First-principles data

crystal  symmetry  case  functional  valence band maximum below the vacuum level [eV]
triclinic C4H14Br4N2Pb  No. 2  (-111) facet, Br-terminated, with HBr beneath, from the bulk band edges  r2SCAN+rVV10  6.0
monoclinic LaNaNiO6W  No. 11  (010) facet, terminated by a half layer of O, with NaLaNiWO2 beneath, from the bulk band edges  DFT-HSE06  7.4
triclinic Cs2In2O16Te6  No. 2  (012) facet, O-terminated, with a half layer of Te and Cs beneath, from the bulk band edges  DFT-HSE06  6.7
orthorhombic Ba3GeMgN4  No. 52  (011) facet, Ba-terminated, with MgN2 beneath, from the bulk band edges  DFT-HSE06  2.6
cubic copper(I) tetracyanoborate  No. 215  (110) facet, N-terminated, with C beneath, from the bulk band edges  DFT-r2SCAN  7.3
9R-barium ruthenate  -  (10-11) facet, Ba-terminated, with O beneath, from the bulk band edges  DFT-r2SCAN  3.5
orthorhombic MgO3Sn2  No. 62  (100) facet, O-terminated, with O and Sn beneath, from the bulk band edges  DFT-r2SCAN  4.5
Mg3PtO2(BO3)2  C2/m  (111) surface, ending in O over half a plane of Mg2B2, 2 O, O and MgPt, from the bulk band edges  DFT-HSE06  7.8
trigonal As4GeSe7  No. 164  (0001) facet, Se-terminated, with As, Se and As beneath, from the bulk band edges  r2SCAN+rVV10  5.2
orthorhombic CdHgTe2  No. 31  (010) facet, terminated by a half layer of HgTe, with HgTe beneath, from the bulk band edges  DFT-HSE06  5.4
cubic PtSnTe  No. 198  (110) facet, terminated by 2 Te, with Pt2SnTe beneath, from the bulk band edges  DFT-r2SCAN  5.3
perovskite iron(II) titanate  -  (100) facet, terminated by 2 O, with O beneath, from the bulk band edges  r2SCAN+U  5.4